DFT results

1. β-Si3N4(0001) with 6.0 NH2 and 6.0 NH per nm², surface N atom (bonded to 2 H, and to Mo of the adsorbate; donating 2 H bonds to N; 1.0 Å above the adsorbate-free surface's top heavy atom) beside reacted MoF6 (split into F5H2MoN (with NH2 from the slab, with no bond to the surface) and F (on Si)), coverage 0.67 per nm²: PBEsol ΔSCF on r2SCAN+rVV10 geometries (remark: its lab check passed, but had no case like this; other products may be lower; less sure, as electrons probably drifted into a level that the hole pulls down) N 1s binding energy (referenced to the vacuum level of the adsorbate-free surface, calibrated to one measured line) 402.00 eV, binding energy offset of the nitrogen 1s photoemission peak from the substrate's own peak 1.45 eV
2. α-cristobalite SiO2(101) with 4.9 Q³ silanols/nm², N atom (in C12H31MoN4; bonded to 2 C and Mo; N-C 1.45 Å, N-Mo 1.97 Å) of the adsorbed product of the step O-H* + Mo(NtBu)2(NMe2)2 → O-Mo(NtBu)(NHtBu)(NMe2)2*, θ = 0.61 nm⁻²: HSE06 ΔSCF on r2SCAN+rVV10 geometries (remark: its lab check passed, but had no case like this; the product may have lower forms) N 1s binding energy (referenced to the vacuum level of the adsorbate-free surface, calibrated to one measured line) 403.47 eV